Calculated properties

r2SCAN run on Mg2SnGeO6 (space group C2/m) finished: volumetric mass density = 5.585 g/cm^3, mean nearest-neighbour distance = 1.978 angstrom, lattice parameter a = 9.562 angstrom, lattice constant b = 2.907 angstrom, cell length c = 7.204 angstrom, angle β between the conventional lattice vectors a and c = 94.07 °
LDA run on MgScTi2N (space group P4/mmm) finished: enthalpy of formation = -0.91 eV/atom
r2SCAN run on SiGeO₄ (space group P1, No. 1), at 4 gigapascals (remark: without LO-TO splitting) finished: highest optical phonon frequency at Γ = 1120 1/cm
LDA run on Pb₃CdS₄ (space group R-3m, No. 166) finished: V/N = 23.7 Å^3/atom
r2SCAN run on La2GaZn2Ge (space group P-6m2) finished: volumetric mass density = 6.466 g/cm^3, mean nearest-neighbour distance = 2.756 angstrom, lattice parameter a = 4.294 angstrom, cell length c = 8.862 angstrom, ⟨dNN⟩ (Zn site, 3-fold coordination) = 2.479 angstrom
rev-vdW-DF2 run on Ba₂ZnAsSb (space group P2₁/m, No. 11) finished: enthalpy of formation = -0.92 eV/atom
PBEsol run on Al₅As₄Sb (space group I-4m2, No. 119), -0.5% uniaxial strain parallel to [001] (remark: without LO-TO splitting) finished: highest optical phonon frequency at Γ = 373 1/cm
HSE06+D3(BJ) run on InAlGa₂TeSe₃ (space group Cm, No. 8) finished: computed band gap = 1.27 eV
PBEsol run on Ca3Ni2O5 (space group Immm) finished: N(E) within ~0.2 eV of EF = 0.414 states/eV per atom, spin polarization ratio near the Fermi energy = -49.04 %, max. atomic spin moment ms = 0.259 μ_B
r²SCAN+D4 run on MgCd₂HgS₂Se₂ (space group Pm, No. 6) finished: ΔE_mix vs. Pmm2 Cd₃HgS₂Se₂ and Pmm2 Mg₃HgS₂Se₂ = 1.235 meV per atom
PBEsol run on VGeAs (space group I4mm, No. 107) finished: compression modulus = 140 GPa
LDA run on α-SrSiO3 (space group C2/c), +0.8% biaxial strain in the (100) plane finished: computed direct band gap = 4.549 eV